{"formula": "Al3AgY4", "sg": "I4/mmm", "xc": "HISS", "calculated band-gap energy [eV]": 0.00}
{"formula": "Ga2In2N3As", "sg": "Pmm2", "case": "under biaxial strain of +3.6% in the (010) plane, other dimensions fixed", "xc": "MS2", "calculated band-gap energy [eV]": 0.00}
{"formula": "MgSe", "sg": "P3m1", "xc": "HSE06 hybrid DFT", "calculated band-gap energy [eV]": 3.63, "experimental value": "MgSe (zinc blende, F-43m): band gap = 4.05 eV (300 K)"}
{"formula": "Ca5SrTe6", "sg": "C2/m", "xc": "B1WC", "calculated band-gap energy [eV]": 2.30}
{"formula": "PbPt4", "sg": "I4/m", "xc": "vdW-DF-cx", "calculated band-gap energy [eV]": 0.00}
{"formula": "BaYNO", "sg": "P4/mmm", "xc": "DFT-LDA", "calculated band-gap energy [eV]": 0.00}
{"formula": "CdGa2GeAs4", "sg": "I-42m", "xc": "r2SCAN meta-GGA", "calculated band-gap energy [eV]": 0.45}
{"formula": "Pd3Mo", "sg": "I4/mmm", "xc": "HSE06 hybrid DFT", "calculated band-gap energy [eV]": 0.00}
{"formula": "Al2Cs2As2S", "sg": "C2/m", "case": "under an applied pressure of 6 GPa", "xc": "r2SCAN+SOC", "calculated band-gap energy [eV]": 1.81}
{"formula": "Hf3Te2", "sg": "I4/mmm", "xc": "HSEsol", "calculated band-gap energy [eV]": 0.00}
{"formula": "Ti2S", "sg": "P-3m1", "case": "on the lattice of Hf2S", "xc": "HSE06 hybrid DFT", "calculated band-gap energy [eV]": 0.00, "experimental value": "unstrained Ti2S (Pnnm): band gap = 0 eV (metallic, no gap)"}
{"formula": "Ga2Al2P3As", "sg": "R3m", "xc": "PBE0", "calculated band-gap energy [eV]": 2.76}